{"formula": "Si(CH3)2 on Al/Cu-terminated θ-CuAl2(101)", "xc": "rev-vdW-DF2", "nearest-neighbour Si_ads–Cu_surf distance [Å]": 2.29, "nearest-neighbour Si_ads–Al_surf distance [Å]": 2.51, "intra-adsorbate C–H bond length [Å]": 1.10, "intra-adsorbate C–Si bond length [Å]": 1.89}